Experimentally, LiF (Fm-3m) has a melting point of 848.2 °C (single crystal). According to r2SCAN, LiF (Fm-3m) has a melting temperature of 1201 K.
At the PBEsol level, TaSi5C6 (P3m1) shows an E_f of -0.1 eV/atom.